{"compound": "reaction MoH2Cp2* → MoH2(Cp)* + (Cp)* on Mo(110) precovered with 11.4 NH per nm²", "system": "1.75 nm² cell", "method": "RPBE//rev-vdW-DF2", "apparent activation barrier, referenced to the gas-phase reactant [eV]": 3.02}
{"compound": "reaction HI* → H* + I* on Ir(111) precovered with 3.1 acac per nm²", "system": "1.61 nm² cell, acac: acetylacetonate", "method": "RPBE//rev-vdW-DF2", "remark": "the layer has a lower arrangement that the search missed; the barrier may be far too high, as the path may not begin at the reactant's lowest pose; the layer rearranges into a higher form than its reference, and a lower one may exist; the search may have missed a lower arrangement of the layer; the saddle is mainly another motion than the bond's breaking", "apparent activation barrier, referenced to the gas-phase reactant [eV]": 1.84}